Computed values

Task: estimate the PBEsol + non-self-consistent spin-orbit coupling on rescaled r2SCAN geometries result for a freestanding NW (wire axis ∥ [100], D = 0.62 nm) of cubic hafnium(III) nitride (HfN) in Fm-3m, #225 (12 atoms per unit cell, composition Hf6N6).
Answer: density of states at the Fermi level 0.423 states/(eV atom)

Task: estimate the r2SCAN+rVV10 result for the band of the O-H stretch of hydrogen-bonded OH bonded to Hf and two La (one mode per cell) at the reacting site after the step O-HfCl3* + H2O → O-HfCl2(OH)* + HCl (earlier: HfCl4 binds at O-H and loses Cl as HCl) on hexagonal La2O3(0001) hydroxylated to 10.0 OH groups per nm² (1.2 nm² surface cell) (remark: one of several forms of this termination; the product may have lower forms).
Answer: avg. bond length (stretching bonds) 0.974 Å, Cartesian IFC between the bonded atoms in the bond direction 43.6 eV/Å² and hydrogen-to-oxygen distance in the hydrogen bond 2.03 Å

Q: What does r2SCAN+rVV10 give for SiMe3Cl adsorbed on bare Si(111), with adatoms and rest atoms (2×2) (non-dissociative adsorption, θ = 0.65 nm⁻²) (remark: this method missed its lab check; at best metastable, as a reacted form is lower in r2SCAN+rVV10)?
A: The ΔE_ads (negative means binding) is -0.46 eV.

Q: What does PBE0-D3(BJ)//ωB97X-D3(BJ) give for the gas-phase dissociative electron attachment e⁻ + ScEt2(NH2) → ScEt2⁻ + NH2 (remark: not checked against measurements)?
A: The 0 K thermochemical threshold energy is 3.64 eV.

Q: What does r2SCAN give for a Si antisite on the C site neighboring a Si antisite on the C site in 4H-carborundum (4H polytype, charge 0, Cs symmetry, local vibrational mode: the 5th highest of 5, in a phonon gap) (remark: its lab check passed, but had no case like this)?
A: The ²⁸Si→³⁰Si isotope shift of the harmonic frequency for the defect's Si atom is -5.2 cm⁻¹.

Q: What does binary-encounter-Bethe (BEB) theory on G0W0 levels//ωB97X-D3(BJ) give for gaseous Hf(OMe) (name: methoxohafnium) (remark: not checked against measurements)?
A: The maximum of the total ionization cross section σ_ion(E) for electron collisions is 11.8 Å² and the energy of the electron-impact ionisation cross-section maximum is 58 eV.

Task: estimate the PBEsol on r2SCAN geometries result for a single interstitial Nb atom in a-Cu50Ta50 (relaxed from the largest voids, site-averaged) (remark: not checked against measurements; a learned potential made the glass).
Answer: insertion energy relative to bulk Nb 0.63 eV

Task: estimate the r2SCAN result for bulk InAs (F-43m) in which Ca substitutes for 6.25% of the In (N_Ca = 1.1×10²¹ cm⁻³) (periodic dopant array, charge state q = 0, cell fixed to the undoped r2SCAN+rVV10 lattice, no SOC) (remark: not checked against measurements).
Answer: hole Fermi energy (Ev − EF) with the acceptors replaced by host atoms and their holes compensated by jellium 0.280 eV

Task: estimate the r2SCAN+rVV10 result for the reaction O-H* + ZnCl2 → O-ZnCl* + HCl (first ligand exchange) on hydroxylated monoclinic HfO2(-111), with 2.3 terminal OH and 2.3 bridging OH per nm² (1.31 nm² cell) (remark: this method missed its lab check on barriers).
Answer: activation energy from the adsorbed state 2.29 eV, saddle-point energy relative to the reactant asymptote -0.35 eV and Ea,rev (from adsorbed products) 0.06 eV

Task: estimate the PBEsol ΔSCF on r2SCAN+rVV10 geometries result for a surface Y atom (bonded to 5 O, and to O of the adsorbate; 1.5 Å below the adsorbate-free surface's top heavy atom; one of 3 alike) beside the adsorbed product of the step OH* + MeSO3H → O3SMe* + H2O on hydroxylated bixbyite Y2O3(111), with 3.1 bridging OH per nm² (coverage 0.52 per nm²) (remark: its lab check passed, but had no case like this; its calibration, in a metal, may not carry over; the product may have lower forms; less sure for a transition metal in a compound).
Answer: Y 3d5/2 binding energy (referenced to the vacuum level of the adsorbate-free surface, calibrated to one measured line) 160.05 eV

Task: estimate the (RPA+rSE)@PBEsol//r2SCAN+rVV10 result for the reaction OH(surface) + HF(g) → F(surface) + H2O(g) on rearranged form of hydroxylated tetragonal SrTiO3(001), SrO-ended, with OH that bridge two Sr and lattice OH, after replacing 3.3 OH per nm² by F (1.21 nm² cell) (remark: not checked against measurements; rSE may overbind here).
Answer: coverage-averaged reaction energy, 0 → this coverage -0.80 eV

Task: estimate the DD-RSH-CAM result for Na at the Al position in cubic Ga3AlP4 in P-43m, #215 (ordered alloy).
Answer: ZPL energy for electron capture by the -1 charge state 1.47 eV, Franck–Condon relaxation energy on electron trapping by the -1 charge state 0.30 eV, average phonon energy for electron capture in charge state -1 27 meV, HR factor S, lower limit (e⁻ capture, charge state -1) 11.1, classical electron capture barrier ΔEb (initial charge -1) 1.12 eV and PL peak position for radiative electron capture by the -1 charge state 1.16 eV